corundum (Al<sub>2</sub>O<sub>3</sub>), Pt<sub>i</sub> center, charge +1, spin 1/2, about C1 symmetry, nucleus: O with 3 Al at 1.84 to 2.06 Å and 1 Pt at 2.05 Å, 2.05 Å from the atom with the most spin by r²SCAN on HSE06 geometries (remark: in a test radical the isotropic part was over 25% off the all-electron value) → ¹⁷O isotropic hyperfine coupling constant -47.2 MHz, anisotropic ¹⁷O hyperfine coupling constant b (A∥ = a + 2b) -17.3 MHz
monoclinic HfO<sub>2</sub>, Y<sub>Hf</sub>-H<sub>i</sub> associate, charge -1, spin 1/2, about C1 symmetry, nucleus: O with 4 Hf at 2.12 to 2.29 Å, 2.13 Å from the atom with the most spin by HSE06 (remark: this charge is never the stable one) → ¹⁷O isotropic hyperfine coupling constant -2.65 MHz, anisotropic ¹⁷O hyperfine coupling constant b (A∥ = a + 2b) -7.00 MHz, ¹⁷O quadrupolar coupling constant C<sub>Q</sub> -0.37 MHz, asymmetry of the EFG tensor 0.81, net unpaired spin inside the atomic Voronoi polyhedron 0.087 electrons, net p-electron spin within the atom's projector augmented-wave sphere 0.020 electrons